First-principles data

hydroxylated α-Al2O3(0001), with 15.3 bridging OH per nm², N atom (in C7H11NZr; bonded to 2 C and Zr; accepting an H bond from O) of the adsorbed product of the step O-H* + O-Zr(C5H5)(NMe2)2* → (O)2Zr(C5H5)(NMe2)* + HNMe2 (earlier: ZrCp(NMe2)3 binds at O-H and loses NMe2 as HNMe2), coverage 0.73 per nm² / PBEsol ΔSCF on r²SCAN+rVV10 geometries (remark: not checked against measurements; the product may have lower forms) / N 1s core-level binding-energy shift relative to N bonded to 2 C and Zr in gaseous ZrCp(NMe2)3, averaged over 3 such atoms: -1.29 eV
diamond-cubic germanium (Fd-3m, No. 227), point defect Co_Ge, at the measured lattice, charge 0, spin 1/2, about C3v symmetry, nucleus: Co with 4 Ge at 2.35 to 2.38 Å, part of the defect and with the most spin / DD-PBE0 on HSE06 geometries (remark: not checked against measurements; may be spin-contaminated) / quadrupolar coupling constant CQ of ⁵⁹Co: -27.3 MHz
the reaction CH3CH2OH* → CH3CHOH* + H* on Mo(110) precovered with 10.7 CO per nm², 1.12 nm² cell / harmonic transition-state theory on r²SCAN+rVV10//rev-vdW-DF2 (remark: the same calculation in rev-vdW-DF2 missed its lab check on clean surfaces' barriers) / log10 kf(200 °C) in s⁻¹: 3.0 / log10 kf(300 °C) in s⁻¹: 4.7 / log10 kf(400 °C) in s⁻¹: 5.8 / log10 of the unblocked reaction probability per gas-surface encounter at 300 °C (no blocking by the layer): -7.7
(0001)-oriented GaN with NH2 (θ = 0.75) and NH3 (θ = 0.25) on separate top Ga atoms, after Cl-for-NH2 substitution at an areal density of 2.9 × 10¹⁴ cm⁻², reaction NH2(surface) + HCl(g) → Cl(surface) + NH3(g), 1.05 nm² cell / HSE06//r²SCAN+rVV10 (remark: not checked against measurements; the polar slab has an unscreened field) / mean energy change of the reaction on going from zero to this coverage: -1.15 eV / incremental reaction energy, averaged from 1.0 per nm² up to this coverage: -1.06 eV
(101) face of α-cristobalite (SiO2) bearing 4.9 single silanols (≡Si–OH) per square nanometre, reaction O-SiH2(NMe2)* + NH3 → O-SiH2(NH2)* + HNMe2 (co-reactant's ligand exchange; following O-H* + SiH2(NMe2)2 → O-SiH2(NMe2)* + HNMe2; the grafted Si is bonded to one O of the surface), 1.63 nm² cell / transition-state theory on r²SCAN+rVV10 (remark: this method missed its lab check on barriers; a higher saddle may lie on the way) / log10 of the pseudo-first-order rate constant (s⁻¹) for reaction of a free site with the gas at 1 Torr and 100 °C: -1.7 / log10 of the pseudo-first-order rate constant (s⁻¹) for reaction of a free site with the gas at 1 Torr and 200 °C: -1.3 / log10 of the pseudo-first-order rate constant (s⁻¹) for reaction of a free site with the gas at 1 Torr and 300 °C: -1.0 / log10 of the pseudo-first-order rate constant (s⁻¹) for reaction of a free site with the gas at 1 Torr and 400 °C: -0.9 / log10 k for the surface reaction of the adsorbed reactant (k in s⁻¹, 100 °C): 0.8 / log10 k for the surface reaction of the adsorbed reactant (k in s⁻¹, 200 °C): 2.8
polar orthorhombic (Pca21) Hf0.5Zr0.5O2 with Gd on 12.5% of the cation sites and compensating vacancies on 3.12% of the O sites, (111) film at +2% biaxial strain, one quasi-random Hf14Zr14Gd4O62 cell / r²SCAN+rVV10 (remark: not checked against measurements; the polar phase is strongly distorted; 4f levels left out) / computed band-gap energy (counting any defect levels): 4.12 eV
m-hafnium oxide, Mg_Hf-Ti_Hf complex, net spin 0 μB at charge 0 and 1 μB at charge -1, in a metastable form at charge 0 / HISS (remark: may be a broken-symmetry spin state; one charge is never the lowest (negative U); the carrier changes its orbital on the way; the host also self-traps holes; from an extrapolated curve; such barriers missed their lab check, and real ones can be far lower) / classical barrier to hole trapping by the defect in charge state -1, from configuration-coordinate curves: 0.01 eV / Marcus barrier for hole capture in charge state -1: 0.01 eV
amorphous indium gallium zinc oxide with an atomic ratio of In:Ga:Zn = 2:3:1, O atom (bonded to 3 In and 1 Zn; 3.41 Å from the defect) at an O vacancy with one H 2.0 Å away (charge -1; as H on metal; the missing O was bonded to 1 In and 2 Ga; the metals nearest to the vacant site are In at 1.5 Å, Ga at 2.0 Å, Ga at 2.6 Å, Zn at 3.3 Å and Ga at 3.4 Å) / LAK on r²SCAN geometries (remark: such values missed their lab check; a learned potential made the glass; it may ionize in a larger cell; metals trap two of the electrons, and in HSE06 such forms are almost never as stable as charge +1) / ¹⁷O quadrupole coupling C_Q (eQV_zz/h): 2.12 MHz
amorphous Ga-Zn oxide (Ga:Zn = 5:1), Ga atom (bonded to 4 O; 2.85 Å from the defect) at interstitial H (charge -1; as H on metal; nearest metals Zn at 1.6 Å, Ga at 1.8 Å, Ga at 2.7 Å, Ga at 2.8 Å and Ga at 2.8 Å) / r²SCAN (remark: such values missed their lab check; a learned potential made the glass; usually not the lowest form at this charge) / ⁷¹Ga QCC (C_Q): 24.7 MHz / η (EFG): 0.35
V_O near the HfO2/GaAs(110) interface, 2.0 Å into the amorphous HfO2 from interface 1, the upper (110) face of GaAs against HfO2, at a site bonded to 3 Hf / HSE06 (remark: one site in one model) / net magnetic moment (spin only) in charge state -2: 0.00 μ_B / nearest Hf–Hf spacing across the vacancy for q = -2: 3.18 angstrom
substitutional Ag impurity at a lattice site 0.3 Å beneath the (10-11) surface of Ru / BEEF-vdW on rescaled rev-vdW-DF2 geometries (remark: the same calculation in rev-vdW-DF2 missed its lab check on pure metals) / E_sub (Ag replacing Ru, solid Ag and Ru as references): 0.32 eV / impurity segregation energy, E(this site) − E(same site type 4.4 Å deep): -1.54 eV
hydroxyl-covered β-Ga2O3(010) slab with 5.8 terminal and 5.8 bridging OH per nm² of surface, C atom (in C9H21O3Ti; bonded to H, O and 2 C; C-O 1.41 Å, C-C 1.52 Å) of the adsorbed product of the step O-H* + Ti(OiPr)4 → O-Ti(OiPr)3* + iPrOH, coverage 0.73 per nm² / r²SCAN ΔSCF on r²SCAN+rVV10 geometries (remark: its lab check passed, but had no case like this; the product may have lower forms) / C 1s core-level binding energy (CLBE, from the surface's pre-adsorption vacuum level, aligned to one measured peak): 291.97 eV
amorphous indium gallium zinc oxide with an atomic ratio of In:Ga:Zn = 1:4:1, O atom (bonded to 3 Ga; 3.11 Å from the defect) at an O vacancy (charge 0; the missing O was bonded to 3 Ga; nearest metals Ga at 1.5 Å, Ga at 1.6 Å, Ga at 2.6 Å, Ga at 3.5 Å and Zn at 3.5 Å) / r²SCAN (remark: not checked against measurements; a learned potential made the glass; with the core hole its sign may differ) / initial-state chemical shift of the O 1s binding energy from its mean in the defect-free film: -0.25 eV / O 1s binding energy shift in the initial-state approximation, relative to the same atom without the defect: -0.19 eV
reaction [Co(H2O)6]²⁺ + C6H18N4 ⇌ [Co(C6H18N4)(H2O)2]²⁺ + 4 H2O in aqueous solution, ligand, in any protonation state: triethylenetetramine / r²SCAN-D4/SMD//B3LYP-D4 with 12 explicit outer waters (remark: the same calculation in ωB97M-V/SMD missed its lab check; the method's mean absolute error on like measurements is 2.9 log units) / decadic logarithm of the complexation constant at 25 °C: 18.4
rock salt Al0.75Sc0.25N with Zn on 4.17% of the cation sites and Zr on 4.17% of the cation sites, stress-free, one quasi-random Al32Sc12Zr2Zn2N48 cell / r²SCAN+rVV10 (remark: this method missed its lab check) / total energy relative to the wurtzite structure: 153.8 meV per formula unit
substrate-free ultrathin film of anatase-type TiO2 (parent space group I41/amd, (101) orientation, 6 cation layers), 2×1 cell, bare, doped with 2 In for Ti and 1 O vacancy per 39 Å² cell, dopants in the second cation layer / r²SCAN+rVV10 (remark: not checked against measurements) / solution energy (taking up bixbyite In2O3 and giving off rutile TiO2): 1.429 eV per In / doping-induced change in the vacuum level difference (dopant-side surface minus opposite surface): -0.49 eV
CF3C(O)CC(CF3)O(a) → CC(CF3)O(a) + CF3CO(a) on the iridium (100) surface / RPBE//rev-vdW-DF2 (remark: not checked against measurements) / ΔEr (each adsorbed species calculated separately): -0.41 eV
B-Nb2O5 (C2/c), Fe on Nb's site / HSE06 (remark: a charge may not be stable; less sure for a partly filled d or f shell; the host's gap is unsure; this method missed its lab check) / (2−/3−) charge transition level above the VBM: 3.41 eV / (2−/3−) charge transition level below the CBM: 0.67 eV
N_O near the a-HfO2/a-InGa3Zn2O8 interface, 1.5 Å into the amorphous InGa3Zn2O8 from interface 1, at a site bonded to 2 Ga + 1 Hf, Fermi level at the VBM of amorphous InGa3Zn2O8, against N2 molecules and O2 molecules / HSE06 (remark: one site in one model; not checked against measurements) / formation energy (q = 0): 4.84 eV / formation energy (q = -1): 6.85 eV
amorphous In-Zn oxide (In:Zn = 1:1), O atom (bonded to 4 In; 3.13 Å from the defect) at an O vacancy holding two H (charge +2; as one H on metal and a hydroxyl; the missing O was bonded to 3 In and 1 Zn; nearest metals Zn at 1.8 Å, In at 2.2 Å, In at 2.3 Å, In at 2.8 Å and In at 3.0 Å) / r²SCAN (remark: not checked against measurements; a learned potential made the glass; without the cell's charged background, about 0.2 eV higher per unit of positive charge; with the core hole its sign may differ) / initial-state chemical shift of the O 1s binding energy from its mean in the defect-free film: 0.49 eV / O 1s binding energy shift in the initial-state approximation, relative to the same atom without the defect: 0.24 eV
GaAlAs2 (P-4m2) with Si on 6.25% of the Al sites (6.8×10²⁰ cm⁻³), ordered alloy, periodic array of neutral dopants, at the undoped r2SCAN lattice, no spin-orbit coupling / TASK on r²SCAN geometries (remark: not checked against measurements) / VBM shift upon doping, with host-core alignment: -0.041 eV / Bloch character retained by the valence band edge: 99 % / proportion of the VBM wavefunction residing on Si: 0.4 % / CBM shift upon doping, with host-core alignment: -0.076 eV / remaining spectral weight at the bottom of the conduction band: 97 % / Si contribution to the conduction band minimum: 1.4 %
loss of one Cl atom from adsorbed RhCl(PF3)2 to the Rh(111) surface, leaving Rh(PF3)2* and Cl*, at an oxygen precoverage of 5.1 atoms per nm², 1.57 nm² cell / harmonic transition-state theory on optB88-vdW//rev-vdW-DF2 (remark: the same calculation in rev-vdW-DF2 missed its lab check on clean surfaces' barriers; the barrier may be too high, as the path starts above the reactants' lowest state; may be too fast, as any rise to the separated fragments isn't counted) / log10 kf(200 °C) in s⁻¹: 8.2 / log10 kf(300 °C) in s⁻¹: 9.0 / log10 kf(400 °C) in s⁻¹: 9.6 / log10 of the unblocked reaction probability per gas-surface encounter at 300 °C (no blocking by the layer): 0.0
isolated Rh atom adsorbed at the B-type ledge of Au(111) (triangular microfacet geometry) / r²SCAN+rVV10 (remark: the adatom is metastable, as it's lower once it enters or rearranges the surface; functionals disagree on its spin) / d(Au)_min at the bottom of the step: 2.57 angstrom / Bader charge at the step's foot: 0.19 e / Hirshfeld local magnetic moment magnitude at the bottom of the step: 1.08 μ_B
titanium disilicide (Cmcm, No. 63), vacancy-mediated Y diffusion, on Ti's site, paired with a vacancy of Ti, axes a < c < b / optB86b-vdW on r²SCAN geometries (remark: the same calculation in r2SCAN missed its lab check; an upper bound) / activation energy of diffusion at a fixed vacancy concentration: 5.35 eV
second transition state in the aqueous cleavage of the Si-N bond of Si(OPO(OH)2)(OH)2-NHSiH3 (a cluster model of nitride in phosphoric acid) by HF2⁻ with NH4⁺, 3 further explicit waters, etchant at 1 mol/L, its parts already together, associative path; at this point: Si-N breaks / ωB97M-V/SMD//B3LYP-D4 / Si(central)–N(leaving) Wiberg index: 0.18 / IAO net charge q(Si) of the central atom: 1.95 e / net atomic charge of the leaving N from IAO population analysis: -0.99 e
porous OSG (SiCOH) with CH3/Si = 2/3 (Si27C18O45H54 cell), one NO molecule, at one cell's lowest site, centred 2.78 Å from the nearest atom of the undisturbed glass, closest contact O to H 2.70 Å / rev-vdW-DF2 on r²SCAN+rVV10 geometries (remark: not checked against measurements; the glass is a bond-switching model; the search can miss sites where the gas takes an electron or reacts) / E_sol (vs. free gas, < 0 if bound): -0.24 eV
bare hexagonal La2O3(0001), N atom (bonded to 2 C and Si, and to La of the surface) of intact adsorbed SiMe3(NMe2), coverage 0.83 per nm² / r²SCAN ΔSCF on r²SCAN+rVV10 geometries (remark: its lab check passed, but had no case like this; a little less sure, as it converged slowly) / N 1s core-level binding energy (CLBE, from the surface's pre-adsorption vacuum level, aligned to one measured peak): 403.55 eV
Mn-substituted 3C-SiC (F-43m) at a doping level of 1.5×10²¹ atoms/cm³ (3.12% of Si lattice positions), periodic array of neutral dopants, at the undoped r2SCAN lattice, no spin-orbit coupling / r²SCAN (remark: not checked against measurements) / VBM shift upon doping, with host-core alignment: -0.150 eV / Bloch character retained by the valence band edge: 82 % / proportion of the VBM wavefunction residing on Mn: 3.2 % / Ev(minority spin) − Ev(majority spin): 0.065 eV
amorphous Ga-Zn mixed oxide with a molar Ga-to-Zn ratio of 2:1, metal with a share of the trapped electrons at interstitial H (charge -1; with two electrons trapped on metals) / LAK ΔSCF on r²SCAN geometries (remark: not checked against measurements; a learned potential made the glass; some sites aren't minima in HSE06; most sites include a lasting rearrangement of the glass) / dispersion (1 s.d.) of gallium 2p core-level shifts among the 39 such sites occupied by gallium: 0.27 eV
amorphous In-Ga oxide (In:Ga = 1:2), Ga atom (bonded to 4 O; to 5 O without the defect; 2.40 Å from the defect) at an O vacancy (charge +2; the missing O was bonded to 2 In and 2 Ga; nearest metals Ga at 2.3 Å, In at 2.4 Å, Ga at 2.4 Å, In at 2.4 Å and Ga at 3.3 Å) / r²SCAN (remark: such values missed their lab check; a learned potential made the glass) / ⁷¹Ga QCC (C_Q): 4.1 MHz / η (EFG): 0.59
2H-molybdenum disulfide (P6_3/mmc, No. 194), O_S-Ti_Mo complex, 2H polytype, at the measured lattice, charge 0, Cs symmetry / HSE06 / d(O–Ti) at the defect: 1.979 angstrom
bulk LaCl3 (P63/m), etch reaction LaCl3(s) + 2 HNMe2(g) → LaCl(NMe2)2(g) + 2 HCl(g) / RPBE//r²SCAN+rVV10 (remark: only r2SCAN+rVV10 has a lab check's verdict) / overall energy of reaction per atom etched: 4.24 eV